DFT results

crystal & symmetry & case & method & result \\
\hline
orthorhombic HgCd4S4Te & Imm2, #44 & +2% biaxial (001) strain at constant perpendicular cell length & r2SCAN & theoretical band gap 0.6 eV \\
tetragonal TiLaN2 & P4/mmm, #123 & - & TM & theoretical band gap 0.0 eV \\
orthorhombic MgSc2 & Cmcm, #63 & - & vdW-DF-cx & density of states within about 0.2 eV of the Fermi level 1.399 states/eV per atom \\
PbCdBr2I2 & C2/m & - & r2SCAN+rVV10 & theoretical band gap 2.9 eV \\
trigonal Nb2InK3O8 & P-3m1, #164 & - & r2SCAN & volume 17 Å³ per atom \\
tetragonal InAu2Hf & P4/mmm, #123 & - & HSE06 & density of states within about 0.2 eV of the Fermi level 0.501 states/eV per atom; mean Fermi velocity 6.179 10⁵ m/s; shear modulus (Hill average) 12.04 GPa; Young's modulus (Hill average) 34.76 GPa; elastic constant C11 110.4 GPa; elastic constant C12 93.09 GPa \\
trigonal Al8YSr3 & P3m1, #156 & - & r2SCAN & formation energy -0.3 eV per atom \\
orthorhombic CuPb2S3 & Immm, #71 & - & PBEsol+DMFT & largest lasting moment of a d shell in the paramagnet 0.014 μB; largest instantaneous moment of a d shell 0.469 μB; mass enhancement of the quasiparticles 1.007 \\
SrIBr & Pnma & - & PBEsol & mean electronic relative permittivity 4.406; long-wavelength refractive index (mean over directions) 2.099 \\
tetragonal HgNaFrS2 & I-4m2, #119 & - & r2SCAN & formation energy -1.0 eV per atom \\
monoclinic NbCa5O6 & C2/m, #12 & uniaxial strain ε = +1.2% along [100] & PBEsol & lowest optical phonon at the zone centre (negative if imaginary) 174.4 cm⁻¹ \\
rhombohedral BiY6O12 & R-3, #148 & uniaxial strain ε = -2.4% along [0001] & HSE06 & density of states within about 0.4 eV of the Fermi level 0.462 states/eV per atom; energy relative to the unstrained cell 5.547 meV/atom; uniaxial stress, positive in tension -5.379 GPa \\